{"formula": "tetragonal CO₂", "sg": "P4₂/mnm, tetragonal", "case": "started as P42/mnm", "xc": "HSE06+D3", "calculated band gap [eV]": 8.32}
{"formula": "orthorhombic NiAl₂Cu₃", "sg": "Pmmm, orthorhombic", "xc": "PBEsol+DMFT", "calculated band gap [eV]": 0.00}
{"formula": "hexagonal CrMoRu₆", "sg": "P6̄m2, hexagonal", "case": "+3% uniaxial strain along [11-20]", "xc": "r2SCAN+SOC", "calculated band gap [eV]": 0.00}
{"formula": "orthorhombic Sr₂GeO₄", "sg": "Fddd, orthorhombic", "xc": "HSE06 hybrid DFT", "calculated band gap [eV]": 5.21}
{"formula": "orthorhombic Sc₂ZrNiCu₂Ga₃", "sg": "Imm2, orthorhombic", "xc": "DFT (PBEsol)", "calculated band gap [eV]": 0.00}
{"formula": "cubic Ta₄CoRh", "sg": "F4̄3m, cubic", "xc": "HSE06 hybrid DFT", "remark": "not the ground state; doubtful", "calculated band gap [eV]": 0.00}
{"formula": "LuCuAl4Ge2", "sg": "R-3m", "xc": "HSE06 hybrid DFT", "calculated band gap [eV]": 0.00}
{"formula": "orthorhombic Sr₃C", "sg": "Cmme, orthorhombic", "case": "at 0.5 GPa", "xc": "optB88-vdW", "calculated band gap [eV]": 0.00}
{"formula": "hexagonal MgZrS₂", "sg": "P6₃/mmc, hexagonal", "case": "on the lattice of MgZrSe2", "xc": "HSE06 hybrid DFT", "calculated band gap [eV]": 0.71}
{"formula": "orthorhombic CaIrIn", "sg": "Pnma, orthorhombic", "xc": "HSE06 hybrid DFT", "calculated band gap [eV]": 0.00}
{"formula": "rhombohedral In₂B₂Al₃Sb₇", "sg": "R3m, rhombohedral", "xc": "HSE03", "calculated band gap [eV]": 0.00}
{"formula": "orthorhombic K₂PdS₂", "sg": "Pbam, orthorhombic", "xc": "HSE06 hybrid DFT", "calculated band gap [eV]": 2.22}
{"formula": "trigonal Ti₃TaTl₂C₂", "sg": "P3m1, trigonal", "xc": "LDA (VWN)", "calculated band gap [eV]": 0.00}
{"formula": "orthorhombic Zr₃Ta₃Si₄", "sg": "Amm2, orthorhombic", "xc": "BLYP", "calculated band gap [eV]": 0.00}
{"formula": "tetragonal FeAl₄", "sg": "I4/m, tetragonal", "xc": "HSE06 hybrid DFT", "calculated band gap [eV]": 0.00}
{"formula": "Ta2O5", "sg": "Pbam", "case": "+2% uniaxial strain along [100], other dimensions held", "xc": "HSE06@PBE", "calculated band gap [eV]": 4.87, "experiment": "unstrained Ta2O5 (phase not stated): band gap = 4.0 eV"}